First-principles data

We ran DD-PBE0 on chlorine substituting for oxygen in amorphous InGaZnO₄ (where the host O had one 1.82 Å bond to Ga and two bonds to In of 2.10 and 2.11 Å) (remark: a learned potential made the glass; not checked against measurements; one site in one model) and found that its energy of the oxygen vacancy filling reaction with half a molecule of Cl₂ (defect charge 0 unfilled and +1 filled, Fermi level at the conduction band minimum, negative if favoured) is -2.03 eV and its energy of the oxygen vacancy filling reaction with half a molecule of Cl₂ (defect charge +2 unfilled and +1 filled, Fermi level at the conduction band minimum, negative if favoured) is -3.10 eV.